DFT results

[r2SCAN+rVV10//rev-vdW-DF2] Nb(cyclo[CCHCHCHCH])(CO)4 adsorbed on Si-terminated NbSi2(10-12) (remark: the same calculation in rev-vdW-DF2 missed its lab check; the surface itself rearranges; some starts fell apart, so it may be short-lived): formation energy referenced to solid Nb and gas-phase CH4, H2O and H2 = 13.20 eV